Calculations on Y5Mg (P-6m2, #187) (on the lattice of Ca5Mg) with DFT-HSE06 yield a theoretical band gap of 0.00 eV.